Calculated properties

Calculations on monoclinic Ca$_2$ScTaO$_6$ in P2$_1$/m, No. 11 with r2SCAN (remark: without LO-TO splitting) yield a top optical phonon of 828 cm-1.
Calculations on BiAsO3 in P21/c with r²SCAN+rVV10 (remark: without LO-TO splitting) yield a top optical phonon of 739 cm-1.